First-principles data

rSCAN predicts that AuCs4O2RbSe (P4/mmm) (remark: doubtful) has a m_h* (harmonic average over directions) of 1.793 mₑ.
mBJ predicts that baddeleyite-type HfO2 (remark: doubtful) has a m_h* (harmonic average over directions) of 2.658 mₑ.